Calculated properties

HSE gives a non-defective Al-O bond near the Al₂O₃-on-In₀.₅Ga₀.₅As(001) interface (As-terminated) (1.0 Å into the amorphous Al2O3 from interface 1, the upper As-terminated (001) face of In0.5Ga0.5As against Al2O3, total charge 0, reaction: Al-O + HCl → Al-Cl + H-O) (remark: one path at one site in one model; the bonds that change differ from those named; an end point may not be fully relaxed; not checked against measurements) an energy of the final state relative to the neutral site alone and HCl in the gas of 0.25 eV.
r²SCAN predicts that regular bond between two germanium atoms near the Ge(001)/GeO₂ interface (1.1 Å into the Ge from interface 1, total charge 0, reaction: Ge-Ge + HCl → Ge-Cl + H-Ge) (remark: one path at one site in one model; may include a change elsewhere in the stack; an end point may not be fully relaxed; the path dips below its end; not checked against measurements) has an energy of the final state relative to the neutral site alone and HCl in the gas of 1.82 eV.